{"formula": "orthorhombic Mn2N", "sg": "Pnnm", "experiment": "Mn2N (orthorhombic, Pbcn): ordered moment = 1.6 μB (for Mn, 120 K)", "xc": "DFT-HSE06", "maximum site-projected spin moment [μ_B]": 3.250}
{"formula": "rhombohedral F6FrOs", "sg": "R-3m", "xc": "MN15-L", "maximum site-projected spin moment [μ_B]": 2.508}
{"formula": "rhombohedral F6Li2MoNa", "sg": "R-3", "case": "[0001] axis strained uniaxially by +3%", "xc": "PBEsol+SOC", "maximum site-projected spin moment [μ_B]": 2.537, "largest orbital moment magnitude on any atom [μ_B]": 0.068}
{"formula": "monoclinic CrNbO6Sr2", "sg": "C2/m", "case": "6 GPa", "xc": "DFT-r2SCAN", "remark": "not the ground state", "maximum site-projected spin moment [μ_B]": 2.450}
{"formula": "MnHfBr6", "sg": "R-3", "case": "on the lattice of MnPtBr6", "xc": "HISS", "maximum site-projected spin moment [μ_B]": 4.668}
{"formula": "CrAlH6", "sg": "R-3", "xc": "AK13", "maximum site-projected spin moment [μ_B]": 3.098}
{"formula": "tetragonal FeGa2Te4", "sg": "P-42m", "case": "[001] axis strained uniaxially by -2.4%", "xc": "DFT-r2SCAN", "remark": "not the ground state", "maximum site-projected spin moment [μ_B]": 3.399}
{"formula": "Ba2ErSbO6", "sg": "Fm-3m", "xc": "LDA+U", "maximum site-projected spin moment [μ_B]": 2.937}